Q: What does DFT-PBEsol give for BaLaSc2O6 (Fm-3m, no. 225)?
A: The density of states within about 0.2 eV of the Fermi level is 0.766 states/eV per atom, the shear modulus (Hill average) is 71.60 GPa, the Young's modulus (Hill average) is 184.9 GPa, the elastic constant C11 is 283.5 GPa, the elastic constant C12 is 79.58 GPa and the elastic constant C44 is 56.34 GPa.

Task: estimate the DFT-r2SCAN result for Cu3In2 (P-3m1) (on the lattice of Ag3In2).
Answer: density of states within about 0.2 eV of the Fermi level 0.291 states/eV per atom, Drude plasma energy (mean over directions) 6.006 eV, Drude plasma energy (in the basal plane) 6.214 eV, Drude plasma energy (along c) 5.566 eV, resistivity times mean free path, ρλ (mean over directions) 14.25 10⁻¹⁶ Ω m² and resistivity times mean free path, ρλ (in the basal plane) 13.33 10⁻¹⁶ Ω m²

Q: What does TM give for HfW2NbSi4 (Pm, no. 6)?
A: The density of states within about 0.2 eV of the Fermi level is 0.408 states/eV per atom.

Task: estimate the DFT-r2SCAN result for Rh2CdHg3 (Cmmm, no. 65) ([010] axis strained by +3%, remaining dimensions unchanged).
Answer: density of states within about 0.2 eV of the Fermi level 0.372 states/eV per atom, energy relative to the unstrained cell 6.806 meV/atom and uniaxial stress, positive in tension 3.853 GPa

Task: estimate the optB86b-vdW result for CuInSb (P21/m, no. 11).
Answer: density of states within about 0.2 eV of the Fermi level 0.410 states/eV per atom

Q: What does DFT-PBEsol give for CaCo2SiSb (I4mm, no. 107) (under biaxial strain of +1.2% in the (001) plane)?
A: The density of states within about 0.2 eV of the Fermi level is 0.699 states/eV per atom, the energy relative to the unstrained cell is 2.379 meV/atom and the mean in-plane stress, positive in tension is 1.780 GPa.

Q: What does r²SCAN+SOC give for La3Te2S (P-3m1) (at 2 GPa)?
A: The density of states within about 0.2 eV of the Fermi level is 0.647 states/eV per atom.

Q: What does OFR2 give for YRh2PtB (P4/mmm, no. 123)?
A: The density of states within about 0.2 eV of the Fermi level is 0.059 states/eV per atom.

Q: What does DFT-HSE06 give for NbNi2Zn3 (P4/mmm, no. 123)?
A: The density of states within about 0.2 eV of the Fermi level is 0.350 states/eV per atom.

Task: estimate the DFT-PBEsol result for Ba2IrZnO6 (Fm-3m, no. 225) (at 3 gigapascals) (remark: not the ground state; doubtful: two programs disagree under PBEsol).
Answer: density of states within about 0.2 eV of the Fermi level 0.400 states/eV per atom and largest spin moment on one atom 1.068 μB

Task: estimate the r²SCAN+SOC result for MoRh5 (P-62m, no. 189) (in the MoPd5 lattice).
Answer: density of states within about 0.2 eV of the Fermi level 1.173 states/eV per atom

Q: What does DFT (LDA) give for MoPt2 (I4/mmm, no. 139)?
A: The density of states within about 0.2 eV of the Fermi level is 0.716 states/eV per atom and the mean Fermi velocity is 2.357 10⁵ m/s.